compound & space group & method & result \\
\hline
CuNb2Ti & R-3m, No. 166 & DFT-r2SCAN & modulus of rigidity (G) 41 GPa; Young's modulus 114 GPa \\
CsF9Ga3 & P6/mmm, No. 191 & G0W0 from r²SCAN & reduction in band dispersion at E_F by G₀W₀ corrections to r²SCAN -3 %; r2SCAN+G0W0 occupied QP bandwidth 2.07 eV; quasiparticle renormalization factor Z at E_F from G₀W₀ on top of r²SCAN 0.60 \\
In2O12Ti5 & C2/m, No. 12 & Meep, on r²SCAN with the gap of HSE06 & wire-grid polarisation extinction ratio for 248 nm light 30.8 dB; 248 nm transmittance as a wire-grid polarizer 41 % \\
Ba2C3FLi & P4/mbm, No. 127 & DFT-r2SCAN & K_0 64 GPa \\